Compound & Symmetry & Method & Dense L/S contrast of the mask [%] & Mask-induced best-focus difference between two pitches [nm] \\
\hline
Ca3La2Sb3O14 & C2/m & Meep, on r2SCAN & 99.5 & 16.2 \\
Fe4Co5 & I4/mmm & Meep, on r2SCAN & 95.1 & 12.6 \\
La3Ni4As4 & Immm & Meep, on r2SCAN & 94.7 & 6.4 \\
CuPt-ordered In2SbAs & R3m & Meep, on r2SCAN+rVV10 & 92.0 & 14.2 \\
La3SnO & Pm-3m & Meep, on r2SCAN & 93.9 & 14.7 \\
YFe2Ge2 & I4/mmm & Meep, on r2SCAN & 94.4 & 7.0 \\
Sr2Au9Zn3 & C222 & Meep, on r2SCAN+rVV10 & 96.1 & 9.9 \\
Co5Al3 & P4/mmm & Meep, on r2SCAN & 97.2 & 5.3 \\
NaTi2O4 & Pnma & Meep, on r2SCAN & 100 & 15.6 \\
Co5Al4Ge & P4/mmm & Meep, on r2SCAN & 95.8 & 5.1 \\
Er2Rh3Si & R-3m & Meep, on r2SCAN & 94.8 & 7.4 \\
Ru3ZnSi2 & P4/mmm & Meep, on r2SCAN & 99.8 & 9.2 \\
LaRhGa6 & P4/mmm & Meep, on r2SCAN & 92.2 & 12.0 \\
Fe8Co2Ge & C2/m & Meep, on r2SCAN & 95.1 & 8.3 \\